Computed values

| compound | space group | system | method | remark | isotropic ¹⁷O hyperfine coupling a [MHz] | axial ¹⁷O hyperfine coupling b (A∥ = a + 2b) [MHz] |
|---|---|---|---|---|---|---|
| α-quartz silicon(IV) oxide | P3221 | point defect C_{Si}, charge -1, spin 1/2, about C1 symmetry, nucleus: O with 1 C at 1.33 Å and 1 Si at 1.60 Å, 1.33 Å from the atom with the most spin | r2SCAN on HSE06 geometries | this charge is never the stable one; in a test radical the isotropic part was over 25% off the all-electron value | -96.1 | -12.4 |